Calculated properties

InAl₃P₄ (space group P4̄3m), W interstitial (Wᵢ), atomically ordered alloy by r2SCAN (remark: the spin is unsure; a lower state may be missing) -> m_loc(W), q = +1, PAW-sphere projection 0.68 μB